Computed values

With r2SCAN, we obtain for the point defect v_Ag[0] in AgCrS4Ti (space group I2_12_12_1, orthorhombic) (Ag-rich chemical potentials) a ΔE_f of 0.64 eV.

Calculations on the point defect v_Ti[0] in N8SiTi7 (space group Fm-3m, cubic) (under Ti-rich growth conditions, 4a site at x = 0, y = 0, z = 0) with r2SCAN yield a ΔE_f of 1.06 eV.

Calculations on the point defect v_Ti[0] in orthorhombic perovskite BTO (Ti-rich chemical potentials) with r2SCAN yield a ΔE_f of 13.51 eV.

Calculations on the point defect v_As[0] in AsCrFeO3Sr2 (space group P4/nmm, tetragonal) (As-rich chemical potentials) with r2SCAN yield a ΔE_f of 3.57 eV.

With r2SCAN+U, we obtain for the point defect v_Ti[0] in O6Ti2W (space group C2/m, monoclinic) (Ti-rich chemical potentials) a ΔE_f of 4.61 eV.

With r2SCAN, we obtain for the point defect v_In[0] in In5RhY3 (space group P-62m, hexagonal) (2d (1/3, 2/3, z) with z = 0.5, In-rich chemical potentials) a ΔE_f of 1.75 eV.

With r2SCAN, we obtain for a neutral Mn vacancy in L12 Mn3Ge (space group Pm-3m) (Mn-rich) a ΔE_f of 1.07 eV.

Calculations on a neutral O vacancy in YP5O14 (space group C2/c) (site 8f at 0.15 0.45 0.82, O-rich) with r2SCAN yield a ΔE_f of 3.72 eV.